Calculated properties

Within PBE0-D3(BJ)//ωB97X-D3(BJ), neutral loss of CO on electron ionization of gaseous Cu(CO)2 (products: Cu(CO)⁺ + CO + 2 e⁻) (remark: not checked against measurements) is found to have a thermochemical threshold at 0 K of 8.03 eV.
the gas-phase reaction e + C3F3 → CF⁺ + CF2C + 2e (parent molecule: trifluoropropargyl radical) was studied in PBE0-D3(BJ)//ωB97X-D3(BJ) (remark: not checked against measurements), where its thermochemical threshold at 0 K equals 15.16 eV.
the gas-phase dissociative electron attachment e⁻ + HfH(NMe2)3 → Hf(NMe2)3⁻ + H was studied in PBE0-D3(BJ)//ωB97X-D3(BJ) (remark: not checked against measurements), where its thermochemical threshold at 0 K equals 3.31 eV.
Within PBE0-D3(BJ)//ωB97X-D3(BJ), the gas-phase ion-pair formation e⁻ + ZrCp2Cl → ZrCpCl⁺ + Cp⁻ + e⁻ (remark: not checked against measurements) is found to have a thermochemical threshold at 0 K of 8.99 eV.
Within B2GP-PLYP-D3(BJ)//ωB97X-D3(BJ), the gas-phase dissociative ionization e⁻ + HfCp(OH)3 → Hf(OH)3 + Cp⁺ + 2 e⁻ (remark: not checked against measurements) is found to have a thermochemical threshold at 0 K of 12.43 eV.
Within PBE0-D3(BJ)//ωB97X-D3(BJ), the gas-phase dissociative electron attachment e⁻ + HfPhCl3 → HfCl3 + Ph⁻ (remark: not checked against measurements) is found to have a thermochemical threshold at 0 K of 2.84 eV.
the gas-phase ion-pair formation e⁻ + W(NtBu)2(NMe2)2 → W(NtBu)2(NMe2)⁺ + NMe2⁻ + e⁻ was studied in ωB97M-V//ωB97X-D3(BJ) (remark: not checked against measurements), where its thermochemical threshold at 0 K equals 9.80 eV.
the gas-phase dissociative ionization e⁻ + TaCl3(OtBu) → TaCl2(OtBu) + Cl⁺ + 2 e⁻ was studied in ωB97M-V//ωB97X-D3(BJ) (remark: not checked against measurements; spin-contaminated), where its thermochemical threshold at 0 K equals 17.22 eV.
Within CCSD(T)//ωB97X-D3(BJ), the gas-phase dissociative ionization e⁻ + TiMeF3 → TiF3 + CH3⁺ + 2 e⁻ (remark: not checked against measurements) is found to have a thermochemical threshold at 0 K of 12.32 eV.
Within r2SCAN-D4//ωB97X-D3(BJ), the gas-phase dissociative ionization e⁻ + GaH(NMe2) → GaH⁺ + NMe2 + 2 e⁻ (remark: not checked against measurements) is found to have a thermochemical threshold at 0 K of 10.04 eV.
the gas-phase ion-pair formation e⁻ + P(NMe2)3 → P(NMe2)2⁺ + NMe2⁻ + e⁻ was studied in PBE0-D3(BJ)//ωB97X-D3(BJ) (remark: not checked against measurements), where its thermochemical threshold at 0 K equals 7.93 eV.
the LuO + F⁻ channel of DEA to gaseous LuOF was studied in r2SCAN-D4//ωB97X-D3(BJ) (remark: not checked against measurements), where its thermochemical threshold at 0 K equals 2.48 eV.